Computed values

1. Si(100)-(2×1), with one H on each dimer atom, etch step (*Si)2(*SiH)SiF + HF(g) + H2O(g) → (*Si)(*SiH)SiF2 + *SiH + H2O(g) (HF breaking the Si-Si back bond, with H2O as the proton's relay; biaxially strained by -2%), 1.14 nm² cell: HSE06-D3(BJ)//r²SCAN+rVV10 (remark: r2SCAN+rVV10 missed its lab check on barriers; a higher saddle may lie on the way; the saddle covers only a later part of the step; the saddle covers only part of the step) reverse activation barrier with respect to the adsorbed final state 1.48 eV
2. OH-covered SiO₂ (0001) surface (α-quartz model) with 9.7 silanediol-type hydroxyls per nm², counted as OH, etch step (*O)2Si(OH)2 + HF(g) + HF(g) → (*O)SiF(OH)2 + *OH + HF(g) (HF breaking the Si-O back bond, with a second HF as the proton's relay), in-plane supercell area: 1.44 nm2: ωB97M-V//r²SCAN+rVV10 with a CCSD(T) cluster correction (remark: r2SCAN+rVV10 missed its lab check on barriers; a higher saddle may lie on the way; a lower path may exist; the saddle covers only a later part of the step; the saddle covers only part of the step) reverse barrier height referenced to the adsorbed products 0.76 eV